First-principles data

formula  symmetry  system  functional  remark  electron effective mass [m_e]
Ga₂BN₂P  Imm2, orthorhombic  -  r²SCAN  doubtful  0.35
Bi₂S₂Te  R3m, rhombohedral  -  LDA  -  0.21
MgZn₂WN₄  I4̄2m, tetragonal  -  r²SCAN+rVV10+SOC  -  0.65
MgZn₂S₂Se  Imm2, orthorhombic  -  vdW-DF2  -  0.17
Rb₂PdBr₄Cl₂  I4/mmm, tetragonal  -  LDA  -  0.57
Hf5SSe8Te  Cm  -  rVV10  doubtful  0.48
Sr₂Ga₂TaNbO₁₀  P1̄, triclinic  -  GGA-PBEsol  -  0.84
PbCO₃ (lead carbonate)  R32, rhombohedral  -  r²SCAN  doubtful  0.88
SnGeSb₄Te₈  C2/m, monoclinic  -  r²SCAN  -  0.10
Ba₆Mg₆As₅PH₆  P31m, trigonal  -  mBEEF  -  0.45
HfZr₂TiS₈  Pm, monoclinic  -  r²SCAN+D3(BJ)  doubtful  0.79
ScWN₃  P2₁/m, monoclinic  -  r²SCAN  -  0.73
CdZn₃Se₃Te  Imm2, orthorhombic  -  GGA-PBEsol  -  0.07
InAl₄N₂P₃  R3m, rhombohedral  -  r²SCAN  doubtful: the gap is so narrow that the bands may be inverted  0.14
SnPb₂O₄  P1, triclinic  -  mBJ  -  0.91
KPbF₂Br  Cmcm, orthorhombic  -  GGA-PBEsol  doubtful  0.90
Cd₂Zn₃S₄Se  I4̄m2, tetragonal  -  r²SCAN  -  0.17
Ga₂SeS  -  ultrathin sheet  GLLB-SC  doubtful: the result may have an error that comes from the set-up or the analysis  0.32
FrLiHgSe2  I-4m2  -  HSE06  -  0.15
Mg3ZnHgSTe4  Cm  -  r²SCAN  -  0.18
half-Heusler TiIrAs  -  -  HISS+SOC  -  0.29
MgTl2SiTeSe3  Cm  -  TASK  -  0.37
Cu₂SiO₃  Cmc2₁, orthorhombic  -  LDA  -  0.77
YInSe₃  P3m1, trigonal  ultrathin sheet, number of layers: 1  rVV10  doubtful: the gap is so narrow that the bands may be inverted  0.16